* VMoO5 [#85]: r²SCAN cohesive energy 5.80 eV/atom